Computed values

[LDA] orthorhombic MoGeSi (Cmmm, no. 65): V/N = 13.8 Å^3/atom
[r²SCAN] monoclinic Nb10PbSi (C2/m, no. 12): V/N = 18.1 Å^3/atom
[GGA-PBEsol] trigonal Zr2TiMo3N6 (P312, no. 149): V/N = 10.4 Å^3/atom
[HSE] tetragonal La4Pd2Zn2BC (I4/mmm, no. 139), under uniaxial strain of -2.4% in the [100] direction: V/N = 23.2 Å^3/atom
[PET-OMAD-S (machine-learned potential)] trigonal Ru3TiAl2 (P-3m1, no. 164): V/N = 13.5 Å^3/atom
[r²SCAN+D3(BJ)] N (C2/c), at 6 GPa: V/N = 13.2 Å^3/atom
[LDA] orthorhombic ordered Hg0.25Zn0.75S0.5Se0.5 (Pmm2, no. 25): V/N = 21.6 Å^3/atom
[vdW-DF-cx] tetragonal Ca2SeF2 (I4/mmm, no. 139): V/N = 17.2 Å^3/atom
[GGA-PBEsol] cubic KPd2H (Fd-3m, no. 227): V/N = 16.7 Å^3/atom
[r²SCAN] orthorhombic YSc6AlN8 (Cmmm, no. 65): V/N = 11.4 Å^3/atom
[HSE12] Sc3AuIn2 (P4/mmm): V/N = 21.5 Å^3/atom
[HSE] rhombohedral ordered In0.75Ga0.25P0.5Sb0.5 (R3m, no. 160), (0001) in-plane biaxial strain of +3.6%: V/N = 30.2 Å^3/atom